According to r²SCAN+rVV10, a cluster of 6 Ni atoms on a WS₂ monolayer (lowest-energy isomer identified, without surface reaction) (remark: this method missed its lab check) has a binding energy per atom against isolated adatoms (positive if bound) of 0.16 eV, an energy to detach one atom as an isolated adatom of 0.18 eV, an energy per atom relative to the bulk metal of 1.70 eV, a binding energy per atom against free atoms (positive if bound) of 3.15 eV, an energy to split into adsorbed clusters of 4 and 2 atoms of 0.35 eV and an energy to split into adsorbed clusters of 3 and 3 atoms of 0.28 eV.
According to DFT-PBEsol, Co_4 cluster adsorbed on Rh(111) (lowest-energy isomer identified, without surface reaction) (remark: the same calculation in r2SCAN+rVV10 missed its lab check) has a binding energy per atom against isolated adatoms (positive if bound) of 0.52 eV, an energy to detach one atom as an isolated adatom of 0.66 eV, an energy per atom relative to the bulk metal of 0.89 eV, a binding energy per atom against free atoms (positive if bound) of 4.93 eV and an energy to split into adsorbed clusters of 2 and 2 atoms of 1.26 eV.
According to rev-vdW-DF2, a 5-atom Au cluster on monolayer h-BN (lowest form found, unreacted with the surface) (remark: the same calculation in r2SCAN+rVV10 missed its lab check) has a binding energy per atom against isolated adatoms (positive if bound) of 1.51 eV, an energy to detach one atom as an isolated adatom of 1.52 eV, an energy per atom relative to the bulk metal of 1.48 eV, a binding energy per atom against free atoms (positive if bound) of 1.89 eV and an energy to split into adsorbed clusters of 3 and 2 atoms of 1.42 eV.
According to DFT-PBEsol, W_2 on TiN(111):F, with F in all sites of the next N layer (lowest-energy isomer identified, without surface reaction) (remark: the same calculation in r2SCAN+rVV10 missed its lab check; rests on an intact structure that is metastable against reacting with the surface; an idealized termination) has a binding energy per atom against isolated adatoms (positive if bound) of 2.74 eV, an energy to detach one atom as an isolated adatom of 5.47 eV, an energy per atom relative to the bulk metal of 6.33 eV and a binding energy per atom against free atoms (positive if bound) of 2.81 eV.
According to rev-vdW-DF2, a cluster of 3 Ag atoms on a WSe₂ monolayer (lowest-energy isomer identified, without surface reaction) (remark: the same calculation in r2SCAN+rVV10 missed its lab check; a cluster changed between flat and heaped in this method) has a binding energy per atom against isolated adatoms (positive if bound) of 0.72 eV, an energy to detach one atom as an isolated adatom of 0.93 eV, an energy per atom relative to the bulk metal of 1.46 eV and a binding energy per atom against free atoms (positive if bound) of 1.30 eV.
According to rev-vdW-DF2, graphene-supported Ta_4 cluster (lowest-energy isomer identified, without surface reaction) (remark: the same calculation in r2SCAN+rVV10 missed its lab check) has a binding energy per atom against isolated adatoms (positive if bound) of 3.26 eV, an energy to detach one atom as an isolated adatom of 4.47 eV, an energy per atom relative to the bulk metal of 3.33 eV, a binding energy per atom against free atoms (positive if bound) of 4.92 eV and an energy to split into adsorbed clusters of 2 and 2 atoms of 6.01 eV.
According to RPBE, Pt4 cluster on Pt(111) (lowest-energy isomer identified, without surface reaction) (remark: the same calculation in r2SCAN+rVV10 missed its lab check) has a binding energy per atom against isolated adatoms (positive if bound) of 0.27 eV, an energy to detach one atom as an isolated adatom of 0.26 eV, an energy per atom relative to the bulk metal of 0.68 eV, a binding energy per atom against free atoms (positive if bound) of 4.15 eV and an energy to split into adsorbed clusters of 2 and 2 atoms of 0.62 eV.
According to r²SCAN+rVV10, Ta_3 adsorbed on the (2×2) O(hcp)/Ru(0001) surface at 0.25 ML O coverage (putative global minimum, including any reaction with the surface) (remark: this method missed its lab check; it reacts with the surface, and a lower structure may well be missing; the slab's magnetism may be an artefact) has a binding energy per atom against isolated adatoms (positive if bound) of 1.35 eV, an energy per atom relative to the bulk metal of -1.73 eV and a binding energy per atom against free atoms (positive if bound) of 10.03 eV.
At the RPBE level, Au_5 supported on bare W₂N(001) with the tetragonal β-Mo₂N structure (lowest-energy isomer identified, without surface reaction) (remark: the same calculation in r2SCAN+rVV10 missed its lab check; the surface is metastable, as it has a lower form) shows a binding energy per atom against isolated adatoms (positive if bound) of -0.09 eV, an energy per atom relative to the bulk metal of -0.57 eV, a binding energy per atom against free atoms (positive if bound) of 3.02 eV and an energy to split into adsorbed clusters of 3 and 2 atoms of 1.24 eV.
At the r²SCAN+rVV10 level, the clean m-HfO₂(1̄11) surface with an adsorbed Mo_5 cluster (lowest-energy isomer identified, without surface reaction) (remark: this method missed its lab check; rests on an intact structure that is metastable against reacting with the surface) shows a binding energy per atom against isolated adatoms (positive if bound) of 2.36 eV and an energy to detach one atom as an isolated adatom of 2.93 eV.
At the rev-vdW-DF2 level, a supported Ir3 cluster on the bare (101̄0) facet of ZnO in the wurtzite (B4) structure (lowest-energy isomer identified, without surface reaction) (remark: the same calculation in r2SCAN+rVV10 missed its lab check; a much lower form may have been missed; rests on an intact structure that is metastable against reacting with the surface; the flat form isn't level) shows a binding energy per atom against isolated adatoms (positive if bound) of 1.87 eV, an energy to detach one atom as an isolated adatom of 3.00 eV, an energy per atom relative to the bulk metal of 2.98 eV and a binding energy per atom against free atoms (positive if bound) of 4.73 eV.
At the rev-vdW-DF2 level, a 6-atom Cu cluster on bare GaN(10-10) (lowest form found, unreacted with the surface) (remark: the same calculation in r2SCAN+rVV10 missed its lab check) shows a binding energy per atom against isolated adatoms (positive if bound) of 0.70 eV, an energy to detach one atom as an isolated adatom of 0.99 eV, an energy per atom relative to the bulk metal of 0.70 eV, a binding energy per atom against free atoms (positive if bound) of 2.89 eV, an energy to split into adsorbed clusters of 4 and 2 atoms of 1.17 eV and an energy to split into adsorbed clusters of 3 and 3 atoms of 1.04 eV.